bare C54-TiSi2(001), reaction MoO2(acac)2 → MoO(acac)2* + O* (with further changes of bonds; MoO2(acac)2 = bis(acetylacetonato)dioxomolybdenum), 1.57 nm² cell | r2SCAN+rVV10 (remark: other bonds change too; the slab has a lower form) | d_TS(Mo–O) of the bond cleaved in the reaction: 2.67 Å | TS imaginary frequency (lower bound): 77 1/cm | ZPE(TS) − ZPE(separated reactants): -0.01 eV
W (110), bare, reaction MoO2(acac)2 → MoO(acac)2* + O* (MoO2(acac)2 = bis(acetylacetonato)dioxomolybdenum), 1.48 nm² periodic slab model | r2SCAN+rVV10 (remark: other bonds change too; the saddle may be that of another motion) | d_TS(Mo–O) of the bond cleaved in the reaction: 2.85 Å | TS imaginary frequency (lower bound): 25 1/cm
a-TiO2 (4.1 OH/nm²), reaction Mo(MeCp)(CO)2(NO) → Mo(MeCp)(CO)(NO)* + CO (Mo(MeCp)(CO)2(NO) = dicarbonyl(methylcyclopentadienyl)(nitrosyl)molybdenum), 1.46 nm² periodic slab model | r2SCAN+rVV10 (remark: one patch of a glass that a learned potential made) | d_TS(Mo–O) of the bond formed in the reaction: 2.09 Å | d_TS(Mo–C) of the bond cleaved in the reaction: 2.75 Å | TS imaginary frequency (lower bound): 137 1/cm
amorphous Si2N2O slab bearing NH2 (1.7 nm⁻²), OH (3.4 nm⁻²) and NH (3.4 nm⁻²), reaction Mo(CO)6 → Mo(CO)5* + CO, 1.18 nm² periodic slab model | r2SCAN+rVV10 (remark: one patch of a glass that a learned potential made; the slab has a lower form) | d_TS(Mo–O) of the bond formed in the reaction: 2.73 Å | d_TS(Mo–C) of the bond cleaved in the reaction: 2.71 Å | TS imaginary frequency (lower bound): 127 1/cm | ZPE(TS) − ZPE(separated reactants): -0.02 eV
a-Al2O3 (7.2 OH/nm²), reaction MoCp2H2 → MoH(C5H5)2* + H* (MoCp2H2 = bis(cyclopentadienyl)dihydridomolybdenum), 1.11 nm² periodic slab model | r2SCAN+rVV10 (remark: one patch of a glass that a learned potential made; the slab has a lower form) | d_TS(Mo–O) of the bond formed in the reaction: 2.87 Å | d_TS(H–Al) of the bond formed in the reaction: 1.63 Å | d_TS(Mo–H) of the bond cleaved in the reaction: 2.78 Å | TS imaginary frequency (lower bound): 95 1/cm